Computed values

Q: What does r2SCAN give for a H interstitial (H_i) in Al3 In1 O6 (No. 146) (remark: may include the filling of a band)?
A: The single-atom hydrogen binding energy in the host is -3.13 eV.

Task: estimate the PBEsol result for Ca1 Tl3 (No. 221).
Answer: bulk modulus K 39 GPa

Q: What does PET-MAD, on structures that it relaxed and DFT didn't give for the (0001) surface of Zr3Mo2N6 (P-6m2) (remark: on (0001), next to N)?
A: The dissociative adsorption energy of H2O with fragments on neighboring sites, relaxed and evaluated with a machine-learned potential is -0.34 eV.

Q: What does HSE06 give for TlSrVO5 (C2/c)?
A: The calculated electronic band gap is 3.5 eV.

Task: estimate the r2SCAN result for As4 Cs8 Ge12 Li3 Na1 (No. 146).
Answer: magnetic moment per atom 0.0 μB/atom

Q: What does r2SCAN+U give for Ba4 Mn8 O27 Sr5 Ti1 (No. 160)?
A: The average volume per atom is 13 A^3/atom.

Q: What does HSE06 give for Cd1 In10 Se6 Sn1 Te12 (No. 1)?
A: The calculated electronic band gap is 1.4 eV.

Q: What does r2SCAN+rVV10 give for Dy2NCl3 (Pbcn)?
A: The bulk modulus K is 72 GPa.